| formula | symmetry | case | theory | remark | surface energy [J/m²] |
|---|---|---|---|---|---|
| ScHfN2 | R-3m | (11-20) slab, d_slab = 7.9 Å | r2SCAN+SOC | doubtful: it includes the strain energy of another functional's geometry | 3.08 |